DFT results

Formula; System; Theory; Remark; Smallest-magnitude principal value of the ¹¹B hyperfine tensor [MHz]; Middle ¹¹B hyperfine tensor eigenvalue (ordered by magnitude) [MHz]; ¹¹B hyperfine tensor eigenvalue of largest magnitude [MHz]; Core polarisation term of the ¹¹B isotropic HFCC [MHz]
h-BN; defect pair of a silicon-for-boron substitution and a beryllium-for-boron substitution, at the measured lattice, charge +1, spin 1/2, about C1 symmetry, nucleus: B with 3 N at 1.43 to 1.45 Å, 1.45 Å from the atom with the most spin; DFT-HSE06; in a test radical the isotropic part was over 25% off the all-electron value; -13.3; -20.8; -24.8; 3.70